DFT results

Within PBEsol, Cd₃In in Pm3̄m is found to have a frequency of the lowest Γ-point optical mode (negative values denote imaginary frequencies) of 59.82 cm⁻¹.
Na₂LiTlCl₆ in Fm3̄m was studied in PBEsol, where its frequency of the lowest Γ-point optical mode (negative values denote imaginary frequencies) equals -89.03 cm⁻¹, its average electronic part of the relative permittivity equals 3.279, its zero-frequency electronic refractive index (directional average) equals 1.811 and its Δn (ne − no) equals 0.000.
Mg₂LaZn₂ in I4/mmm (-1% biaxial strain in the (110) plane) was studied in SevenNet-l3i5 (machine-learned potential), where its frequency of the lowest Γ-point optical mode (negative values denote imaginary frequencies) equals 59.68 cm⁻¹.
Within r2SCAN, ScTiZr₆Cu₄ in I4mm (-1.2% biaxial strain in the (001) plane) is found to have a frequency of the lowest Γ-point optical mode (negative values denote imaginary frequencies) of 72.03 cm⁻¹.